Calculated properties

Q: What does DFT (r2SCAN) give for the orthorhombic MnFe2B4 (114) surface (Immm, #71)?
A: The surface energy σ is 2.21 J/m^2.

Task: estimate the DFT (r2SCAN) result for the orthorhombic La3CoSi2 (201) surface (Pnma, #62).
Answer: surface energy σ 0.85 J/m^2

Task: estimate the r2SCAN+rVV10 result for the monoclinic OsPS (100) surface (P21/c, #14).
Answer: surface energy σ 1.58 J/m^2

Task: estimate the r2SCAN+rVV10 result for the (010) surface of orthorhombic SiSe2 (Ibam).
Answer: surface energy σ 0.13 J/m^2

Q: What does DFT (r2SCAN) give for the hexagonal KLiBeF4 (10-11) surface (P63, #173)?
A: The surface energy σ is 0.50 J/m^2.

Task: estimate the DFT (r2SCAN) result for the rhombohedral Mn4Co3 (01-12) surface (R-3, #148).
Answer: surface energy σ 2.58 J/m^2

Q: What does DFT (r2SCAN) give for the hexagonal CaNi5 (10-10) surface (P6/mmm, #191)?
A: The surface energy σ is 1.73 J/m^2.

Task: estimate the DFT (r2SCAN) result for the rhombohedral MgZrO3 (10-14) surface (R-3, #148).
Answer: surface energy σ 1.12 J/m^2

Q: What does DFT (PBEsol) give for the (01-12) surface of CuTi4Se8 (P-3m1)?
A: The surface energy σ is 0.36 J/m^2.

Task: estimate the DFT (r2SCAN) result for the D019 Co3Pt (10-10) surface.
Answer: surface energy σ 2.09 J/m^2

Q: What does DFT (r2SCAN) give for the orthorhombic Na3Au2Sn (131) surface (Fmm2, #42)?
A: The surface energy σ is 0.37 J/m^2.

Q: What does DFT (PBEsol) give for the orthorhombic Lu6Ni2Sn (110) surface (Immm, #71) (ISPIN = 1)?
A: The surface energy σ is 1.25 J/m^2.

Q: What does r2SCAN+rVV10 give for a (130)-oriented surface of orthorhombic Ca2BiO2(AsO4) (Cmc21, #36)?
A: The surface energy σ is 0.77 J/m^2.

Q: What does DFT (r2SCAN) give for the (20-21) surface of ScNi5 (P6/mmm)?
A: The surface energy σ is 2.18 J/m^2.

Q: What does r2SCAN+rVV10 give for the tetragonal KInSe2 (103) surface (I-42d, #122)?
A: The surface energy σ is 0.49 J/m^2.

Q: What does DFT (r2SCAN) give for the orthorhombic Fe4GaAl3 (010) surface (Pmmm, #47)?
A: The surface energy σ is 1.81 J/m^2.

Task: estimate the r2SCAN+rVV10 result for the hexagonal Ca5P3H (10-12) surface (P63/mcm, #193).
Answer: surface energy σ 0.89 J/m^2

Q: What does DFT (r2SCAN) give for the (104) surface of Fe3Pd4Cu (P4/mmm)?
A: The surface energy σ is 1.69 J/m^2.

Q: What does DFT (r2SCAN) give for the (010) surface of VO2 (C2)?
A: The surface energy σ is 0.83 J/m^2.

Task: estimate the DFT (r2SCAN) result for the hexagonal Al3BC (10-10) surface (P63/mmc, #194).
Answer: surface energy σ 1.78 J/m^2

Task: estimate the DFT (r2SCAN) result for the trigonal KNaSO4 (10-11) surface (P3m1, #156).
Answer: surface energy σ 0.39 J/m^2

Task: estimate the DFT (r2SCAN) result for the trigonal ThAlSi2 (0001) surface (P-3m1, #164).
Answer: surface energy σ 0.82 J/m^2

Task: estimate the DFT (r2SCAN) result for the (001) surface of Ruddlesden-Popper Sr2TiO4 (I4/mmm).
Answer: surface energy σ 0.76 J/m^2

Q: What does r2SCAN+rVV10 give for the tetragonal Nb3Te2 (001) surface (I4/mmm, #139)?
A: The surface energy σ is 0.24 J/m^2.

Task: estimate the DFT (r2SCAN) result for the monoclinic Ca2Si5N8 (110) surface (Cc, #9).
Answer: surface energy σ 1.86 J/m^2

Task: estimate the DFT (r2SCAN) result for the cubic Co21In2B6 (111) surface (Fm-3m, #225).
Answer: surface energy σ 2.07 J/m^2

Task: estimate the DFT (r2SCAN) result for the orthorhombic BiGaO3 (101) surface (Pcca, #54).
Answer: surface energy σ 0.69 J/m^2

Q: What does DFT (r2SCAN) give for the orthorhombic Sm2Ir3Ge5 (101) surface (Ibam, #72)?
A: The surface energy σ is 1.20 J/m^2.

Task: estimate the DFT (r2SCAN) result for the tetragonal V3P (100) surface (P42/n, #86).
Answer: surface energy σ 2.65 J/m^2

Q: What does DFT (r2SCAN) give for the trigonal Sr3ZnSb2O9 (10-10) surface (P-3m1, #164)?
A: The surface energy σ is 1.00 J/m^2.

Task: estimate the DFT (r2SCAN) result for the (20-1) surface of MnIr5 (P2/m).
Answer: surface energy σ 2.39 J/m^2

Q: What does DFT (r2SCAN) give for the tetragonal CaNi4As2 (221) surface (P42/mnm, #136) (ISPIN = 1)?
A: The surface energy σ is 1.26 J/m^2.